Simulation summary

compound; symmetry; functional; remark; result
yttrium lutetium oxide YLu3O8; Cm, No. 8; r²SCAN; -; "highest zone-centre vibration of the computed cell 915.6 cm⁻¹; energy of mixing from YO2 and LuO2 in the C2/m structure 2.735 meV/atom"
TiVMoRuN2; C2, No. 5; PET-MAD-S 1.6 (machine-learned potential); -; "highest zone-centre vibration of the computed cell 654.0 cm⁻¹; energy of mixing from Ti2MoRuN2 and V2MoRuN2 in the Imm2 structure -4.886 meV/atom"
zinc telluride ZnTe; I4/m, No. 87; HSE; -; highest zone-centre vibration of the computed cell 205.5 cm⁻¹
La2NiPdMn2Ge4; C222, No. 21; HSE; doubtful; "highest zone-centre vibration of the computed cell 252.7 cm⁻¹; energy of mixing from LaPdMnGe2 and LaNiMnGe2 in the I-4m2 structure -1.689 meV/atom"
delafossite LuAgO2; -; r²SCAN; -; highest zone-centre vibration of the computed cell 621.8 cm⁻¹
In2Ga2AsP2Sb; P2, No. 3; optB88-vdW; -; "highest zone-centre vibration of the computed cell 296.8 cm⁻¹; energy of mixing from In2Ga2P3Sb and In2Ga2As3Sb in the Cmm2 structure 3.011 meV/atom"
Sr-Rh-Mg compound Sr2Rh3Mg; R-3m, No. 166; GGA-PBEsol; -; highest zone-centre vibration of the computed cell 305.9 cm⁻¹
strontium iridium germanide SrIr2Ge2; Fmmm, No. 69; MACE-MPA-0 (machine-learned potential); -; highest zone-centre vibration of the computed cell 213.8 cm⁻¹
PoTe3Se8; P2/m, No. 10; r2SCAN+D3(BJ); -; "highest zone-centre vibration of the computed cell 221.6 cm⁻¹; energy of mixing from TeSe2 and PoSe2 in the R-3m structure 2.075 meV/atom"
ordered Sc0.5In0.5N; P-4m2, No. 115; DFT-LDA; -; highest zone-centre vibration of the computed cell 636.7 cm⁻¹
ordered BaS0.75Te0.25; Pmmm, No. 47; HSE; -; highest zone-centre vibration of the computed cell 203.1 cm⁻¹
AgAuTlBiCl6; R3, No. 146; GGA-PBEsol; -; highest zone-centre vibration of the computed cell 258.1 cm⁻¹
barium calcium beryllium nitride BaCaBeN2; Cmcm, No. 63; PET-OMAD-S (machine-learned potential); -; highest zone-centre vibration of the computed cell 1211 cm⁻¹
Cd3Zn3SeOTe4; Cm, No. 8; MACE-MPA-0 (machine-learned potential); -; highest zone-centre vibration of the computed cell 398.9 cm⁻¹
iron sulfide FeS; P63/mmc, No. 194; PET-OMat-S (machine-learned potential); -; highest zone-centre vibration of the computed cell 334.8 cm⁻¹
B3 MgTe; -; r²SCAN; -; highest zone-centre vibration of the computed cell 238.1 cm⁻¹